DFT results

1. Mg7CoGe6O21 [P1], far pair: DFT-PBEsol (remark: doubtful: the cells may differ in a second way, such as a distortion that only some of them made, so their differences needn't come from the stated change) defect–defect interaction energy (negative if attractive) -0.121 eV
2. Mg2Cd3S5 [I-4m2]: DFT-r2SCAN calculated band-gap energy 2.3 eV
3. BaPdSn(001) [P213], 7.1 Å thick: DFT-PBEsol work function Φ 3.3 eV
4. MnCo3Ga4 [P4/mmm], palladium-for-cobalt substitution (8-fold site), 1 in every 12 substituted: DFT-PBEsol density of electronic states g(E) within roughly 0.4 eV on either side of the Fermi level 0.543 states/eV per atom, electron spin polarization in an energy window around EF -8.06 %, total magnetization of the cell 9.553 μB, highest spin moment of any atom 2.403 μB
5. TiTa2Ru4Al, (110) film, thickness: approx. 9 Å: SOGGA work function Φ 4.6 eV
6. Cs2Ni3S4 [P63/mmc], bromine-for-sulfur substitution (site 1 of 2), 1 in every 16 substituted: PBEsol+U total magnetization of the cell 1 μB, highest spin moment of any atom 0.545 μB
7. Zr4CN3(11-20) [P-3m1], 8.0 Å thick: HSE12 work function Φ 3.6 eV
8. Nb2MoRu [P4/mmm], neutral niobium-on-ruthenium antisite, vs. pure elements, 32 atoms/cell: SOGGA (remark: doubtful: it includes the strain energy of another functional's geometry) E_form 0.3 eV
9. Ta2Pd [P4/nmm], neutral boron at an interstitial site, in the tantalum-rich limit, using a cell of 24 atoms: mBEEF (remark: doubtful: it includes the strain energy of another functional's geometry) E_form 0.2 eV
10. AsSe2 [C2/m], sheet, 5 monolayers: HSE06+D3 calculated band-gap energy 1.2 eV
11. BaAs2P [C2/m]: r²SCAN+SOC (remark: doubtful: it includes the strain energy of another functional's geometry) enthalpy of formation -0.8 eV/atom
12. CsRb3K2Bi2 [P3m1], neutral cesium-on-potassium antisite (next to 3 Bi, 3 Cs and 3 Rb), vs. pure elements, 32 atoms/cell: vdW-DF-cx (remark: doubtful: it includes the strain energy of another functional's geometry) E_form 0.0 eV